Within GGA-PBEsol, Ge3Si6C(11-20) (No. 160) (t_film = 5.6 Å) (remark: doubtful: the cells may differ in a second way, such as a distortion that only some of them made, so their differences needn't come from the stated change) is found to have a density of states within about 0.2 eV of the Fermi energy of 0.289 states/eV per atom. Within GGA-PBEsol, Cu4Ge2S2Te3Se (P1) is found to have an enthalpy of formation of -0.16 eV atom⁻¹.